First-principles data

compound  symmetry  method  remark  result
HfZr6Rh2  C2/m  DFT-r2SCAN  -  states at Fermi level with spin-orbit coupling 0.89 per eV per atom; cohesive energy with spin-orbit coupling 5.94 eV/atom
cubic Al$_3$IrBa  Pm-3m  DFT-r2SCAN  -  nearest neighbours (Ir–Al) 2.42 Å; nearest neighbours (Ba–Al) 3.42 Å
Ni4Pd5Ag  P4/mmm  DFT-r2SCAN  -  log moment slope with log volume 0.53; hydrostatic bulk modulus 176 GPa
Mg5ZnSn  P4/mmm  DFT-r2SCAN  metallic, and in good metals electrons carry most of the heat  bulk over shear modulus 1.93; longitudinal sound speed 4.86 km/s; transverse sound speed 2.69 km/s; mean sound speed 3.00 km/s; Debye temperature 320 K; minimum lattice thermal conductivity 0.73 W/(m K)